Calculated properties

Crystal, Case, Method, Remark, net N GPC at 200 °C [atoms/nm²], net Ta GPC at 200 °C [atoms/nm²]
thermal TaBr5/NH3 ALD process for TaN on the N-terminated (10-11) face of ε-TaN, "doses: 10 Pa for 2 s then 100 Pa for 10 s, with 5 s purges", a mean-field microkinetic model on RPBE//rev-vdW-DF2 (worse than guessing on published processes), "this model missed its lab check; the model lacks some of a nitride's states, so a lack of growth may be false; no growth of TaN; that may be false, as this functional puts deposition too far uphill; not yet steady", 0.00, 0.00